DFT results

At the PBEsol level, a neutral vacant Na site (Va<sub>Na</sub>) (site 7 of 7) in Na<sub>7</sub>Al<sub>3</sub>O<sub>8</sub> in P-1 (36-atom cell, μ<sub>i</sub> = μ<sub>i</sub>(pure element)) shows a defect formation enthalpy ΔH<sub>f</sub> of 3.39 eV.
According to PBEsol, v_O[0] (3-fold site) in rhombohedral ordered Zn0.5Cd0.5TiO3 in R3 (40-site supercell, all Δμ = 0 relative to the elemental phases) has a defect formation enthalpy ΔH<sub>f</sub> of 4.69 eV.
According to PBEsol, a neutral vacant Zr site (Va<sub>Zr</sub>) in ordered Zr<sub>0.75</sub>Ti<sub>0.25</sub>C in Pm-3m (32-atom cell, μ<sub>i</sub> = μ<sub>i</sub>(pure element)) has a defect formation enthalpy ΔH<sub>f</sub> of 9.35 eV.
According to vdW-DF-cx, a neutral vacant Cs site (Va<sub>Cs</sub>) in CsSb<sub>2</sub>S<sub>4</sub> in P-1 (28-atom cell, μ<sub>i</sub> = μ<sub>i</sub>(pure element)) (remark: doubtful: it includes the strain energy of another functional's geometry) has a defect formation enthalpy ΔH<sub>f</sub> of 4.11 eV.